We ran r²SCAN on FeMn₂Si₂ in Immm and found that its net magnetic moment is 1.55 μB per atom. We ran r2SCAN+D3(BJ)-ATM+SOC on Pt₂Pd₃Si₄ in P3m1 (at 2.5 GPa) and found that its density of states within about 0.2 eV of the Fermi level is 0.368 states/eV per atom.